Calculated properties

Calculations on NaInSb (P1) with HSE yield a calculated largest eigenvalue gap in the neighborhood of the Fermi level of 0.296 eV and a calculated energy gap between occupied and unoccupied states of 0.296 eV.
Calculations on Sb_Te in Pb4S2SeTe (Pmm2) (substituted fraction x = 1/4) with GGA-PBEsol (remark: doubtful) yield an energy of substitution of 1.0 eV.